Calculated properties

tetragonal MgFePt2 in P4/mmm, +1% (001) biaxial strain
functional: DFT-HSE06
near-Fermi-level density of states (DOS, window half-width ≈ 0.2 eV): 0.233 states/eV per atom
spin polarisation near the Fermi level: -26.38 %
largest single-site spin moment (m_max): 3.708 μB
E_strained − E_unstrained: 1.737 meV atom⁻¹
average in-plane normal stress (+ tensile, − compressive): 1.754 GPa

hexagonal CsBeP in P-6m2
functional: DFT-PBEsol
computed Eg^dir: 1.181 eV

cubic Li2RhSb in F-43m
functional: SevenNet-0 (machine-learned potential)
ΔHf: -0.60 eV atom⁻¹

monoclinic Rh3Pd2PtO6 in C2/m
functional: mBEEF
computed Eg: 0.00 eV

1T-hafnium disulfide
functional: vdW-DF3-opt1
volume per atom: 21.8 Å³/atom

V6CuAg3 in Amm2
functional: N12
volume per atom: 14.2 Å³/atom

orthorhombic TaWCo4 in Cmmm, at the lattice parameters of TaWMo4
functional: HSE12s
magnetic moment per atom: 1.21 μB per atom

orthorhombic BeSnPAs in I212121
functional: PET-OMAD-S (machine-learned potential)
modulus of rigidity (Hill average): 39.93 GPa
VRH-averaged elastic modulus E: 100.1 GPa
VRH Poisson's ratio: 0.254
polycrystalline P-wave velocity: 5.080 km s⁻¹
polycrystalline shear wave velocity: 2.917 km s⁻¹
Debye temperature derived from elastic moduli: 351.5 K